AM05 predicts that wurtzite cadmium(II) oxide (+1% [11-20] uniaxial strain) has a lowest optical-branch frequency at the BZ center (negative for an imaginary mode) of 65.22 cm-1.